{"formula": "bare Ru(0001)", "case": "reaction Hf(NO3)4 → HfN4O12* (with its ring open) at a full inhibitor layer of bis(dimethylamino)dimethylsilane (bound by SiMe2(NMe2)2 → SiC6H17N2* + ½ H2; 1.9 per nm²), less one molecule per cell,, 1.57 nm² cell", "xc": "optB88-vdW//r²SCAN+rVV10", "remark": "not checked against measurements; other bonds change too", "reaction energy (from the separated reactants to the adsorbed products) [eV]": -6.73}
{"formula": "the reaction IrO(MeCp)* → IrO* + (MeCp)* on Ir(111)", "xc": "optB88-vdW//rev-vdW-DF2", "remark": "this method puts whole depositions too far uphill", "reaction energy (each species adsorbed separately) [eV]": -0.56}
{"formula": "a-SiO₂ with a surface OH coverage of 4.1 per nm²", "case": "reaction [CHO2]* + Mo(CO)6 → [CHO2]Mo(CO)5* + CO at a full inhibitor layer of HCOOH (bound by HCOOH + OH* → CHO2* + H2O; 4.1 per nm²), 1.45 nm² cell", "xc": "ωB97M-V//r²SCAN+rVV10", "remark": "not checked against measurements; one patch of a glass that a learned potential made; the slab has a lower form", "reaction energy (from the separated reactants to the adsorbed products) [eV]": 0.17, "reaction energy (from the separated reactants to the separated products) [eV]": 0.37}
{"formula": "reaction Al(acac)(CH3)* → Al(acac)* + CH3* on Mo(111)", "case": "acac: acetylacetonate", "xc": "optB88-vdW//rev-vdW-DF2", "remark": "this method puts whole depositions too far uphill", "reaction energy (each species adsorbed separately) [eV]": 0.16}
{"formula": "reaction Ni(CH3NC(CH2)NCH3)(Me-amd)* → Ni(Me-amd)* + CH3NC(CH2)NCH3* on Si-terminated NiSi2(111)", "case": "Me-amd: N,N'-dimethylacetamidinate", "xc": "rev-vdW-DF2", "remark": "this method puts whole depositions too far uphill", "reaction energy (each species adsorbed separately) [eV]": -1.02}
{"formula": "stepped Si(001)-(2×1) with nonrebonded SB steps, H-terminated except at the reaction site", "case": "reaction SiHCl(g) → SiHCl* (addition to dangling bonds; the Si atom bridges the two sites) at two neighbouring atoms of a step's edge (bare Si and bare Si), 4.73 nm² cell", "xc": "r²SCAN+rVV10", "remark": "not checked against measurements", "reaction energy (from the separated reactants to the product) [eV]": -3.62}
{"formula": "non-crystalline Si₃N₄ with 4.3 surface NH₂ and 4.3 surface NH per square nanometer", "case": "reaction Ru(chd)(CO)3 → Ru(chd)(CO)2* + CO (Ru(chd)(CO)3 = tricarbonyl(1,3-cyclohexadiene)ruthenium) at a full inhibitor layer of butanal (bound by butanal → C4H8O*; 0.9 per nm²), 1.16 nm² cell", "xc": "optB88-vdW//r²SCAN+rVV10", "remark": "not checked against measurements; its edge-sharing tetrahedra may be unusually reactive; one patch of a glass that a learned potential made; the slab has a lower form", "reaction energy (from the separated reactants to the adsorbed products) [eV]": -0.05, "reaction energy (from the separated reactants to the separated products) [eV]": 0.23}
{"formula": "a-Al₂O₃ with a surface OH coverage of 7.2 per nm²", "case": "reaction Hf(OtBu)4 → Hf(OtBu)3* + OtBu* (Hf(OtBu)4 = tetrakis(tert-butoxo)hafnium), 2.22 nm² cell", "xc": "r²SCAN+rVV10", "remark": "not checked against measurements; one patch of a glass that a learned potential made; other bonds change too; the slab has a lower form", "reaction energy (from the separated reactants to the adsorbed products, with the surface annealed) [eV]": -2.06}
{"formula": "C–H bond cleavage in adsorbed 1,3-cyclohexadiene to give cyclo[CH₂CHCHCHCHCH]* and H* on W(110)", "case": "chd: 1,3-cyclohexadiene", "xc": "r²SCAN+rVV10//rev-vdW-DF2", "remark": "not checked against measurements", "reaction energy (each species adsorbed separately) [eV]": -0.75}
{"formula": "bare Rh(111)", "case": "reaction GeH4 → GeH3* + H* (dissociative adsorption), 0.99 nm² cell", "xc": "RPBE//r²SCAN+rVV10", "remark": "not checked against measurements; its electronic state is in doubt; other bonds change too; r2SCAN+rVV10's magnetism here may be an artefact", "reaction energy (from the separated reactants to the product) [eV]": -2.59}
{"formula": "bare Co(0001) surface", "case": "reaction AlMe2(OiPr) → AlMe(OiPr)* + Me* (AlMe2(OiPr) = isopropoxodimethylaluminium), 0.84 nm² cell", "xc": "rev-vdW-DF2//r²SCAN+rVV10", "remark": "not checked against measurements", "reaction energy (from the separated reactants to the adsorbed products) [eV]": -1.94}
{"formula": "CHNH₂* → NH₂* + CH* on TaN(101̄1) (ε phase, N-term.)", "xc": "r²SCAN+rVV10//rev-vdW-DF2", "remark": "not checked against measurements", "reaction energy (each species adsorbed separately) [eV]": -1.72}